DFT results

formula, symmetry, system, functional, remark, result
CuGaSeS, I212121, S vacancy, r²SCAN with HSE06 band edges, -, number of unpaired electrons in the +2 charge state 0.00; number of unpaired electrons in the 0 charge state 0.00; number of unpaired electrons in the -1 charge state 1; number of unpaired electrons in the -2 charge state 0.00
Ba3Si2As4, No. 15, "Sn at the As position, crystallographic site 8f, atomic coordinates (0.25, 0.2, 0.29)", r²SCAN+rVV10 with HSE06 band edges, further charges may be stable, number of unpaired electrons in the +3 charge state 0.00; number of unpaired electrons in the +1 charge state 0.00; number of unpaired electrons in the 0 charge state 1; number of unpaired electrons in the -1 charge state 0.00
Gd2S3-type Y2O3, Pnma, "Ca on Y's site, site 4c at 0.18 0.25 0.2", r²SCAN with HSE06 band edges, -, number of unpaired electrons in the +1 charge state 0.00; number of unpaired electrons in the 0 charge state 1; number of unpaired electrons in the -1 charge state 0.00
InAlO3, P63/mmc, "O vacancy, site 4f at 1/3 2/3 0.09", r²SCAN with HSE06 band edges, further charges may be stable, number of unpaired electrons in the +2 charge state 0.00; number of unpaired electrons in the +1 charge state 1; number of unpaired electrons in the 0 charge state 0.00
tetragonal double perovskite Sr2GaSbO6, -, missing Sr atom, r²SCAN with HSE06 band edges, -, number of unpaired electrons in the -1 charge state 1; number of unpaired electrons in the -2 charge state 0.00
ZnSnF6, R-3, Zn vacancy, r²SCAN with HSE06 band edges, -, number of unpaired electrons in the 0 charge state 0.00; number of unpaired electrons in the -1 charge state 1; number of unpaired electrons in the -2 charge state 0.00
BaZn(CO3)F2, No. 176, Li at the Zn position, r²SCAN with HSE06 band edges, further charges may be stable, number of unpaired electrons in the 0 charge state 1; number of unpaired electrons in the -1 charge state 0.00
In2(CN2)3, No. 167, native N interstitial, r²SCAN with HSE06 band edges, further charges may be stable, number of unpaired electrons in the +3 charge state 0.00; number of unpaired electrons in the +2 charge state 1; number of unpaired electrons in the +1 charge state 0.00; number of unpaired electrons in the 0 charge state 1; number of unpaired electrons in the -1 charge state 0.00; number of unpaired electrons in the -3 charge state 0.00
2H-WS2, No. 194, H interstitial, r²SCAN+rVV10 with HSE06 band edges, -, number of unpaired electrons in the +1 charge state 0.00; number of unpaired electrons in the 0 charge state 1
Ga4SnO7 (gallium tin oxide), No. 31, Sb at the Sn position, r²SCAN with HSE06 band edges, further charges may be stable, number of unpaired electrons in the +1 charge state 0.00; number of unpaired electrons in the 0 charge state 1; number of unpaired electrons in the -1 charge state 0.00
C22H12N4, P-1, "S on N's site, site 2i at 0.39 0.5 0.82", r²SCAN+rVV10 with HSE06 band edges, further charges may be stable, number of unpaired electrons in the 0 charge state 1
BiSc(BO3)2, No. 148, native O interstitial, r²SCAN with HSE06 band edges, further charges may be stable, number of unpaired electrons in the +1 charge state 1; number of unpaired electrons in the 0 charge state 0.00; number of unpaired electrons in the -2 charge state 0.00
Sr4As2O, No. 139, O-on-As antisite defect, r²SCAN+rVV10 with HSE06 band edges, -, number of unpaired electrons in the +1 charge state 0.00; number of unpaired electrons in the 0 charge state 1
Ba2Si5N8, No. 31, "La at the Ba position, 2a position with (x, y, z) = (0, 0.12, 0)", r²SCAN with HSE06 band edges, further charges may be stable, number of unpaired electrons in the +1 charge state 0.00; number of unpaired electrons in the 0 charge state 1
Sr2TaN3 (strontium tantalum nitride), No. 15, native N interstitial, r²SCAN with HSE06 band edges, further charges may be stable, number of unpaired electrons in the +3 charge state 0.00; number of unpaired electrons in the +1 charge state 0.00; number of unpaired electrons in the 0 charge state 1; number of unpaired electrons in the -1 charge state 0.00; number of unpaired electrons in the -3 charge state 0.00
thoreaulite (SnTa2O6), -, "F at the O position, crystallographic site 8f, atomic coordinates (0.07, 0.08, 0.59)", r²SCAN with HSE06 band edges, further charges may be stable, number of unpaired electrons in the +1 charge state 0.00; number of unpaired electrons in the 0 charge state 1
Ruddlesden-Popper Ba2ZrO4, -, "missing O atom, crystallographic site 4e, x/a = 0, y/b = 0, z/c = 0.16", r²SCAN with HSE06 band edges, further charges may be stable, number of unpaired electrons in the +2 charge state 0.00; number of unpaired electrons in the +1 charge state 1; number of unpaired electrons in the 0 charge state 0.00
Cu2Al2Te3S, No. 5, "missing Te atom, 2a position with (x, y, z) = (0, 0.73, 0)", r²SCAN+rVV10 with HSE06 band edges, further charges may be stable, number of unpaired electrons in the +2 charge state 0.00; number of unpaired electrons in the 0 charge state 0.00; number of unpaired electrons in the -1 charge state 1; number of unpaired electrons in the -2 charge state 0.00
RbLiMoO4 (rubidium lithium molybdenum oxide), No. 9, "missing O atom, 4a position with (x, y, z) = (0.12, 0.06, 0.78)", r²SCAN with HSE06 band edges, -, number of unpaired electrons in the +2 charge state 0.00; number of unpaired electrons in the 0 charge state 0.00; number of unpaired electrons in the -1 charge state 1
KSi2P3, No. 15, native Si interstitial, r²SCAN with HSE06 band edges, further charges may be stable, number of unpaired electrons in the +3 charge state 1; number of unpaired electrons in the +2 charge state 0.00; number of unpaired electrons in the +1 charge state 1; number of unpaired electrons in the 0 charge state 2
ordered Hf0.5Zr0.5O2, No. 2, missing Hf atom, r²SCAN with HSE06 band edges, further charges may be stable, number of unpaired electrons in the 0 charge state 0.00; number of unpaired electrons in the -3 charge state 1; number of unpaired electrons in the -4 charge state 0.00
Mg3ZnS4, P-43m, S vacancy, r²SCAN with HSE06 band edges, -, number of unpaired electrons in the +2 charge state 0.00; number of unpaired electrons in the +1 charge state 1; number of unpaired electrons in the 0 charge state 0.00; number of unpaired electrons in the -1 charge state 1
alpha-ZnP2O6, No. 15, "C at the O position, crystallographic site 8f, atomic coordinates (0.15, 0.26, 0.19)", r²SCAN with HSE06 band edges, -, number of unpaired electrons in the +4 charge state 0.00; number of unpaired electrons in the +2 charge state 0.00; number of unpaired electrons in the +1 charge state 1; number of unpaired electrons in the 0 charge state 0.00; number of unpaired electrons in the -1 charge state 1; number of unpaired electrons in the -2 charge state 0.00
ordered Mg0.5Cd0.5Se, No. 115, missing Cd atom, r²SCAN+rVV10 with HSE06 band edges, -, number of unpaired electrons in the +2 charge state 0.00; number of unpaired electrons in the -1 charge state 1; number of unpaired electrons in the -2 charge state 0.00
Ca2NbN3 (calcium niobium nitride), No. 15, "missing N atom, crystallographic site 8f, atomic coordinates (0.14, 0.44, 0.06)", r²SCAN with HSE06 band edges, further charges may be stable, number of unpaired electrons in the +3 charge state 0.00; number of unpaired electrons in the +2 charge state 1; number of unpaired electrons in the +1 charge state 0.00
Mg2HgZnSe4, I-42m, Li on Hg's site, r²SCAN+rVV10 with HSE06 band edges, further charges may be stable, number of unpaired electrons in the 0 charge state 1; number of unpaired electrons in the -1 charge state 0.00
ordered Mg0.5Cd0.5O, No. 166, missing Cd atom, r²SCAN with HSE06 band edges, -, number of unpaired electrons in the +2 charge state 0.00; number of unpaired electrons in the -1 charge state 1; number of unpaired electrons in the -2 charge state 0.00
NaYRuH6 (sodium yttrium ruthenium hydride), No. 216, native Y interstitial, r²SCAN with HSE06 band edges, further charges may be stable, number of unpaired electrons in the +3 charge state 0.00; number of unpaired electrons in the +2 charge state 1; number of unpaired electrons in the +1 charge state 2
SiSeS, No. 65, N at the S position, r²SCAN+rVV10 with HSE06 band edges, further charges may be stable, number of unpaired electrons in the 0 charge state 1; number of unpaired electrons in the -1 charge state 0.00
Cd2B2O5, P-1, interstitial O, r²SCAN with HSE06 band edges, -, number of unpaired electrons in the +1 charge state 1; number of unpaired electrons in the 0 charge state 0.00; number of unpaired electrons in the -1 charge state 1; number of unpaired electrons in the -2 charge state 0.00
wurtzite ZnO, P63mc, Pd on Zn's site, r²SCAN with HSE06 band edges, -, number of unpaired electrons in the +1 charge state 3; number of unpaired electrons in the 0 charge state 2; number of unpaired electrons in the -1 charge state 1
Pb3GeO5, P21, "C on O's site, site 2a at 0.2 0.54 0.4", r²SCAN with HSE06 band edges, -, number of unpaired electrons in the +4 charge state 0.00; number of unpaired electrons in the +2 charge state 0.00; number of unpaired electrons in the 0 charge state 0.00; number of unpaired electrons in the -1 charge state 1; number of unpaired electrons in the -2 charge state 0.00